With r2SCAN+SOC, we obtain for the (001) surface of NbRu6Al5 (Immm) (12.7 Å film) (remark: doubtful: it includes the strain energy of another functional's geometry) a specific surface energy of 2.44 J/m^2.
With r2SCAN, we obtain for a (010)-oriented surface of Ga5AlP4As2 (Cm, no. 8) (5.8-Å-thick slab) a specific surface energy of 0.86 J/m^2.
With PBEsol, we obtain for a (010)-oriented surface of Ta3W2Mo3 (Immm, no. 71) (9.0-Å-thick slab) a specific surface energy of 3.15 J/m^2.
Calculations on a (100)-oriented surface of PdAu4Ag3 (I4/mmm, no. 139) (8.1-Å-thick slab) with HSE06 (remark: doubtful: it includes the strain energy of another functional's geometry) yield a specific surface energy of 0.98 J/m^2.
With r2SCAN+rVV10, we obtain for a (110)-oriented surface of LiFeSi2O6 pyroxene (C2/c, no. 15) (12.6-Å-thick slab) (remark: not the ground state) a specific surface energy of 0.90 J/m^2.
Calculations on the (100) surface of Ba2SnBi2 (Cmc21) (9.4 Å film) with PBEsol yield a specific surface energy of 0.51 J/m^2.
Calculations on a (110)-oriented surface of Ag4Cu (P4/mmm, no. 123) (8.1-Å-thick slab) with r2SCAN+D3(BJ) yield a specific surface energy of 1.46 J/m^2.
With PET-OMat-S (machine-learned potential), we obtain for a (001)-oriented surface of CaAg2Sn (Pmmn, no. 59) (10.6-Å-thick slab) a specific surface energy of 0.50 J/m^2.
With HISS, we obtain for a (100)-oriented surface of BaCu2Sb2 (P4/nmm, no. 129) (6.9-Å-thick slab) (remark: doubtful: it includes the strain energy of another functional's geometry) a specific surface energy of 0.65 J/m^2.
Calculations on a (100)-oriented surface of LaCo2AsN (Cmcm, no. 63) (3.7-Å-thick slab) with PET-OMat-S (machine-learned potential) yield a specific surface energy of 1.18 J/m^2.
With optPBE-vdW, we obtain for a (001)-oriented surface of B20 NiSi (P2_13, no. 198) (4.5-Å-thick slab) a specific surface energy of 0.99 J/m^2.
With LDA, we obtain for a (100)-oriented surface of Ga2BAs3 (I-4m2, no. 119) (9.4-Å-thick slab) (remark: doubtful: it includes the strain energy of another functional's geometry) a specific surface energy of 0.83 J/m^2.
With PBEsol, we obtain for the (10-10) surface of YAgSn (P63mc) (12.1 Å film) a specific surface energy of 1.45 J/m^2.
Calculations on a (100)-oriented surface of BaIrRhB2 (I-4m2, no. 119) (5.8-Å-thick slab) with r2SCAN yield a specific surface energy of 1.63 J/m^2.
With MACE-MPA-0 (machine-learned potential), we obtain for a (100)-oriented surface of MgLaSn (P4/nmm, no. 129) (13.8-Å-thick slab) a specific surface energy of 0.81 J/m^2.
Calculations on the (10-10) surface of Mg2NiSi (P63/mmc) (7.1 Å film) with PBEsol yield a specific surface energy of 1.52 J/m^2.
Calculations on a (101)-oriented surface of Sc4ZrRh5 (P4/mmm, no. 123) (12.4-Å-thick slab) with PBEsol yield a specific surface energy of 2.24 J/m^2.
Calculations on a (100)-oriented surface of LaCoNiP2 (I-4m2, no. 119) (7.6-Å-thick slab) with BEEF-vdW (remark: doubtful: it includes the strain energy of another functional's geometry) yield a specific surface energy of 1.24 J/m^2.
Calculations on a (10-10)-oriented surface of Mg3Y3Ir2Au (P-62m, no. 189) (12.7-Å-thick slab) with r2SCAN+SOC (remark: doubtful: it includes the strain energy of another functional's geometry) yield a specific surface energy of 1.27 J/m^2.
With HISS, we obtain for a (100)-oriented surface of InAl2As3 (Pmn2_1, no. 31) (12.3-Å-thick slab) (remark: doubtful: it includes the strain energy of another functional's geometry) a specific surface energy of 0.76 J/m^2.
Calculations on a (100)-oriented surface of Ti3Pt3Ge2Si (Imm2, no. 44) (8.3-Å-thick slab) with r2SCAN+SOC (remark: doubtful: it includes the strain energy of another functional's geometry) yield a specific surface energy of 2.17 J/m^2.
Calculations on the (11-20) surface of PdAuNiSn2 (P3m1) (8.7 Å film) with PET-OMat-S (machine-learned potential) yield a specific surface energy of 0.73 J/m^2.
Calculations on a (100)-oriented surface of Sr2CdAs2 (Cmc2_1, no. 36) (8.8-Å-thick slab) with r2SCAN yield a specific surface energy of 0.92 J/m^2.
Calculations on a (100)-oriented surface of LaCuO3 (P2_1/c, no. 14) (12.8-Å-thick slab) with vdW-DF3-opt2 (remark: doubtful: it includes the strain energy of another functional's geometry) yield a specific surface energy of 0.79 J/m^2.